{"formula": "tetragonal Al4Rh3Fe", "sg": "P4/mmm", "case": "(103) surface", "xc": "r2SCAN", "surface energy [J/m²]": 2.18}